Simulation summary

At the rev-vdW-DF2 level, the band of the torsion of OH bonded to Mo (mixed with the bend of OH bonded to two Al; one mode per cell) at the reacting site after the step O-MoF5* + H2O → O-MoF4(OH)* + HF (earlier: MoF6 binds at O-H and loses F as HF) on hydroxylated α-Al2O3(0001), with 15.3 bridging OH per nm² (1.4 nm² cell) (remark: not checked against measurements; the product may have lower forms; less sure, as it couples to atoms that were held) shows an infrared intensity (per cell, field normal to the surface) of 2.1 km/mol. According to harmonic transition-state theory on r2SCAN+rVV10//rev-vdW-DF2, the reaction Ru(C6H6)(chd)* → Ru(cyclo[CCHCHCHCHCH])(chd)* + H* on Ru(0001) precovered with 5.0 O per nm² (1.59 nm² cell, chd: 1,3-cyclohexadiene) (remark: the same calculation in rev-vdW-DF2 missed its lab check on clean surfaces' barriers; any barrier to entering the layer is left out; may be too fast, as any rise to the separated fragments isn't counted) has a log10 of the reaction probability per collision from the gas (300 °C, if the layer doesn't block it) of 0.0. At the r2SCAN+rVV10 on rev-vdW-DF2 geometries level, an ordered monolayer of the silanetriol C4H12O3Si (O-H* + R-Si(OH)3 → O-Si(OH)2R* + H2O, R = butyl) on α-quartz SiO2(0001) with 9.7 geminal silanols per nm² (4.87 molecules per nm², 1 per cell) (remark: not checked against measurements; the silanes aren't cross-linked; includes a rearrangement of the surface) shows a reaction energy per molecule (from the uncoated surface and the gas, negative if favourable) of -0.81 eV. According to rev-vdW-DF2, an ordered monolayer of the carboxylic acid C12H24O3 (R-COOH → RCOO* + ½ H2, R = 11-hydroxyundecyl) on clean molybdenum (110) surface (surface density 3.58 molecules per nm², 1 in each cell) (remark: this kind of calculation missed its lab check; such changes were mostly too negative; a carboxylate has bent over, and binds through its carbon too) has a change in work function on coating of -0.79 eV. At the LDA on PBEsol geometries level, vacancies created by randomly removing Ta atoms in TaAl3 (I4/mmm) (DO22 structure, 6.2 defects/100 lattice sites = 25% of Ta positions) shows a density of states at the Fermi level of 0.27 states/(eV atom). According to r2SCAN on r2SCAN+rVV10 geometries, a surface Rh atom (bonded to 9 Rh, and to C of the adsorbate; 0.1 Å above the adsorbate-free surface's top heavy atom) beside intact adsorbed pyridine on bare Rh(111) (coverage 1.01 per nm²) has a Bader charge of Rh (ground state) of 0.03 e and a Bader charge of Rh (with the core hole, counting its charge) of -0.09 e. According to ωB97M-V//ωB97X-D3(BJ), the reaction CoCl(OH)⁺(g) → Co(OH)⁺(g) + Cl(g) (remark: not checked against measurements) has a dissociation energy at 0 K of 2.31 eV. According to r2SCAN+rVV10, a vacuum-separated HfO2 (201) slab containing 3 cation planes and constructed from the antipolar orthorhombic structure (space group Pbca) (pristine surface, indexed using lattice parameters 10.0, 5.2 and 5.0 Å) (remark: not checked against measurements; the film left that phase as it relaxed, and what it became depends on the search) has a mean bond length of O bound to 2 cations (at the surface) of 2.02 Å, a mean Bader charge of O bound to 2 cations (at the surface) of -1.29 e, a mean bond length of O bound to 3 cations (at the surface) of 2.14 Å and a mean Bader charge of O bound to 3 cations (at the surface) of -1.29 e. At the LAK on r2SCAN geometries level, an In atom (bonded to 6 O at 2.10 to 2.34 Å) in a-InGaZnO (In:Ga:Zn = 3:1:2) (undefected host, quenched structure no. 3) (remark: such values missed their lab check, which had only other elements; a learned potential made the glass; the sign means little, as η is near 1) shows a quadrupole coupling C_Q of ¹¹⁵In of -239 MHz. According to CCSD(T)//ωB97X-D3(BJ), the gas-phase dissociative ionization e⁻ + GaHFCl → GaHCl + F⁺ + 2 e⁻ (remark: not checked against measurements) has a thermochemical threshold energy at 0 K of 22.85 eV. At the r2SCAN level, an O atom (bonded to 1 In, 1 Ga and 2 Zn; 3.26 Å from the defect) at an O vacancy (charge +2; the missing O was bonded to 1 In, 1 Ga and 1 Zn; nearest metals Zn at 1.7 Å, In at 2.1 Å, Ga at 2.9 Å, Zn at 3.2 Å and Zn at 3.5 Å) in a-InGaZnO4 cooled at a rate of 270 × 10¹² K/s (remark: such values missed their lab check; a learned potential made the glass; includes a lasting rearrangement of the glass) shows a quadrupole coupling C_Q of ¹⁷O of 4.05 MHz and a field-gradient asymmetry η of 0.28. According to HSE06, Ni at an interstitial site (Ni_i) in 4H-SiC (P6_3mc) (global-minimum configuration found for each charge state) (remark: not checked against measurements) has a lowest principal value of the elastic dipole (positive if it expands the crystal) (charge +1, Fermi level at the valence band top) of 10.6 eV, a middle principal value of the elastic dipole (positive if it expands the crystal) (charge +1, Fermi level at the valence band top) of 14.5 eV and a highest principal value of the elastic dipole (positive if it expands the crystal) (charge +1, Fermi level at the valence band top) of 15.9 eV. According to RPBE//rev-vdW-DF2, Al(N(CH3)2)(hfac) adsorbed on Al-terminated θ-CuAl2(001) (hfac: hexafluoroacetylacetonate) (remark: the same calculation in rev-vdW-DF2 missed its lab check) has a formation energy (against Al(s), CH4(g), NH3(g), H2O(g), HF(g) and H2(g)) of 10.85 eV. At the BEEF-vdW on rescaled rev-vdW-DF2 geometries level, substitutional B at the Al site 4.1 Å below the Al/Co-terminated CoAl(110) surface (remark: the same calculation in rev-vdW-DF2 missed its lab check on pure metals) shows a substitution energy (B taken from gaseous BH3 minus 3/2 H2, Al returned to solid Al) of 1.08 eV. At the rev-vdW-DF2 level, TaI5 adsorbed on Si-terminated TaSi2(10-12) (remark: some starts fell apart, so it may be short-lived) shows a shortest bond from adsorbate Ta to surface Si of 2.55 Å, a shortest bond from adsorbate Ta to surface Ta of 3.38 Å, a shortest bond from adsorbate I to surface Si of 2.60 Å, a shortest bond from adsorbate I to surface Ta of 2.84 Å and a longest Ta-I bond length within the adsorbate of 3.05 Å. According to r2SCAN on HSE06 geometries, a Si dopant on a N site (Si_N) in 2H-AlN (charge 0, spin 1/2, about C1 symmetry, nucleus: Si with 4 Al at 2.22 to 2.27 Å, part of the defect and with the most spin) has a net spin on the atom (in its Voronoi cell) of 0.464 electrons. At the harmonic transition-state theory on rev-vdW-DF2 level, the surface reaction CH3CH(CH3)NCHCNC(CH2)CH2(ads) + O(ads) → CH3CH(CH2)NCHCNC(CH2)CH2(ads) + OH(ads) on Ni(111) (remark: this method missed its lab check on barriers) shows a log10 of the forward rate constant in s⁻¹ (200 °C, per site at unit coverages) of -1.2, a log10 of the forward rate constant in s⁻¹ (300 °C, per site at unit coverages) of 1.2, a log10 of the forward rate constant in s⁻¹ (400 °C, per site at unit coverages) of 2.8 and a log10 of the backward rate constant in s⁻¹ (300 °C, per site at unit coverages) of 4.1. At the r2SCAN+rVV10 level, Ag substituting for Sn in free-standing monolayer SnO (remark: the carrier is lower when delocalised; an unsure charge correction; such values missed their lab check) shows a transition level above valence band (+2/+1) of -0.95 eV, a transition level below conduction band (+2/+1) of 4.37 eV and a transition level relative to the vacuum level (+2/+1) of -6.81 eV. According to RPBE//rev-vdW-DF2, SiFN(CH3)2* dissociation to N(CH3)2* + SiF* on Mo3Si(110)-Si has an activation barrier from the adsorbed reactant of 0.68 eV. At the ωB97X-D3(BJ) level, gaseous Nb(NtBu)Br2⁺ (singlet, cation of: dibromo(tert-butylimido)niobium) shows a zero-point energy of 3.528 eV. At the PBEsol level, SnPd2 (Pnma) (DFT-r2SCAN optimised structure, b0 < a0 < c0) shows a mean Fermi velocity of 6.47 ×10⁵ m/s. At the RPBE level, the Σ57 (445)[1-10] symmetric tilt grain boundary in fcc Cu (remark: the same calculation in r2SCAN missed its lab check; a lower structure may exist; may depend on the cell's size) shows a grain boundary energy of 0.475 J/m². According to HISS, a defect pair of a Si vacancy and H at an interstitial site (V_Si–H_i) in diamond cubic Si (Fd-3m) (M_tot = 1 μ_B at q = 0, M_tot = 2 μ_B at q = -1) (remark: the spin is unsure; such values missed their lab check) has a relaxation energy (charge 0, from the geometry of charge -1) of 0.14 eV, a Huang Rhys factor (charge 0, from the geometry of charge -1) of 9.7, an effective phonon energy (charge 0, along the 0/-1 configuration coordinate) of 14 meV, a relaxation energy (charge -1, from the geometry of charge 0) of 0.29 eV, a Huang Rhys factor (charge -1, from the geometry of charge 0) of 20 and an effective phonon energy (charge -1, along the 0/-1 configuration coordinate) of 14 meV. According to one-shot HSE06 on r2SCAN+rVV10 orbitals and geometries, a free-standing brookite TiO2(001) slab with 10 cation layers (pristine surface, indexed using lattice parameters 9.2, 5.4 and 5.1 Å) (remark: not checked against measurements; one-shot gaps come out too wide in this compound; the k-mesh can miss a band edge) has an electron affinity (from the bulk band edge, mean of both faces) of 3.93 eV. According to ωB97X-D3(BJ), gaseous TeCl3⁻ (singlet, anion of: tellurium trichloride) has a shortest Te-Cl distance (center to ligand) of 2.344 Å, a longest Te-Cl distance (center to ligand) of 2.545 Å, a smallest Cl-Te-Cl angle of 90 degrees and a largest Cl-Te-Cl angle of 179 degrees. According to ωB97M-V//ωB97X-D3(BJ), gaseous SiF2(NEt2) (name: (diethylamido)difluorosilicon) has a change in the cation's energy on relaxing from the neutral's geometry of -1.21 eV and a change in the anion's energy on relaxing from the neutral's geometry of -0.90 eV. At the ωB97M-V//ωB97X-D3(BJ) level, the gas-phase ion-pair formation e⁻ + SiPhF2 → SiF2⁻ + Ph⁺ + e⁻ (remark: not checked against measurements) shows a thermochemical threshold energy at 0 K of 9.90 eV. According to LAK on r2SCAN geometries, an O atom (bonded to 2 In, 1 Ga and 1 Zn at 2.03 to 2.22 Å) in a-InGaZnO (In:Ga:Zn = 2:1:1) (undefected host, quenched structure no. 1) (remark: such values missed their lab check; a learned potential made the glass) has a quadrupole coupling C_Q of ¹⁷O of -2.80 MHz. At the r2SCAN ΔSCF on HSE06 geometries level, an O atom (bonded to 3 Al at 1.73 to 1.90 Å; 2.2 Å from the defect's centre; 2.0 Å into the amorphous Al2O3 from the interface) at interstitial H (charge -1; 2.0 Å into the amorphous Al2O3 from the interface) in a stack of a-ZrO2/a-Al2O3 stack (remark: atoms' shifts narrowly missed their lab check; one small model of the interface; includes a wider rearrangement of the stack) shows a core-level O 1s binding-energy shift (relative to the same atom without the defect) of -0.68 eV. At the r2SCAN with semicore states level, an O atom (bonded to 1 In and 2 Zn at 1.91 to 2.16 Å) in In-Zn-O in the amorphous phase (In:Zn at. ratio 1:1) (undefected host, quenched structure no. 4) (remark: such values missed their lab check; a learned potential made the glass) shows a quadrupole coupling C_Q of ¹⁷O of 3.87 MHz. At the optB88-vdW//rev-vdW-DF2 level, CH3CNCH3* → CH3CNCH2* + H* on Al/Ir-terminated IrAl(110) (remark: not checked against measurements) shows a reaction energy (each species adsorbed separately) of 0.46 eV. At the r2SCAN+rVV10 level, B4 GaN with 2.08% cation deficiency and 2.08% nitrogen deficiency in the form of charge-compensating vacancies (fully relaxed Ga47N47 supercell) shows a mean Born effective charge of Ga (perpendicular to c) of 2.61 e, a mean Born effective charge of Ga (along c) of 2.74 e, a mean Born effective charge of N (perpendicular to c) of -2.61 e and a mean Born effective charge of N (along c) of -2.74 e.